First-principles data

Within r2SCAN meta-GGA, the 13 O atoms (those within 4 Å of the defect) at interstitial H (charge -1; as H on metal; nearest metals Zn at 1.7 Å, Ga at 1.9 Å, In at 3.0 Å, In at 3.3 Å and Zn at 3.4 Å) in InGaZnO4 in the amorphous state (remark: not checked against measurements; a learned potential made the glass; usually not the lowest form at this charge; without the cell's charged background, about 0.2 eV higher per unit of positive charge) is found to have an average defect-induced change in the initial-state O 1s binding energy of the same atoms of -0.21 eV.